Computed values

In2Ga2AlP5 (space group Cm), ruthenium-for-gallium substitution (Ru_Ga) (site 1 of 2), 1 out of 6
functional: r²SCAN
lattice parameter a: 6.902 angstrom
unit-cell parameter b: 3.977 angstrom
c lattice constant: 16.41 angstrom
average distance from the dopant site to its 4 nearest neighbors: 2.291 angstrom
change in average atomic volume: -0.563 %

Ti3NiSi4 (space group Pmc21), Ta substituting for Ti (site 3 of 3), 8.33% Ta
functional: PBE
lattice parameter a: 3.654 angstrom
unit-cell parameter b: 9.623 angstrom
c lattice constant: 6.549 angstrom
average distance from the dopant site to its 7 nearest neighbors: 2.664 angstrom
change in average atomic volume: 0.172 %

Ba2HfZrO6 (space group P4/mmm)
functional: PBEsol
lattice parameter a: 4.172 angstrom
c lattice constant: 8.347 angstrom

TaWS4 (space group P-6m2), chlorine-for-sulfur substitution (Cl_S) (next to 3 Ta), 1 out of 16
functional: PBE+D3(BJ)
lattice parameter a: 3.222 angstrom
c lattice constant: 12.09 angstrom
average distance from the dopant site to its 3 nearest neighbors: 2.538 angstrom
change in average atomic volume: 0.238 %